We ran HSE on NbMo3 (space group Immm) and found that its density of states within about 0.4 eV of the Fermi energy is 0.420 states/eV per atom.

We ran GGA-PBEsol on MgO2 (space group #205) (under biaxial strain of -1.5% in the (001) plane) and found that its E(ε) − E(0) is 4.361 meV atom⁻¹ and its mean in-plane stress (negative in compression) is -4.642 GPa.

We ran PET-OMat-S (machine-learned potential) on HgZn2S2Se (space group #44) and found that its cell volume per atom is 23 Å3/atom.

We ran TPSS on TiPdGe (space group #187) and found that its density of states within about 0.2 eV of the Fermi energy is 0.548 states/eV per atom and its ⟨vF⟩ is 3.461 10⁵ m/s.